PET-OMAD-S (machine-learned potential) predicts that Al2GeS (I-42d) (remark: without LO-TO splitting) has a highest zone-center phonon of 391 cm⁻¹. r2SCAN gives Pt2AgGa (P4/mmm) a lattice constant a of 2.893 Å, a lattice constant c of 7.355 Å, a density of 15.31 g/cm³ and a mean distance to the nearest neighbour of 2.676 Å.